Calculated properties

| formula | system | theory | remark | Ru self-interstitial atom formation energy [eV] |
|---|---|---|---|---|
| Ru self-diffusion along the coincidence interface of Ru(0001) with two sheets of graphene | matched at 13:16 surface cells, rotated by 13.9°, graphene strained by -1% and -1% | r2SCAN+rVV10 | the same calculation in r2SCAN missed its lab check; an idealized interface | 3.83 |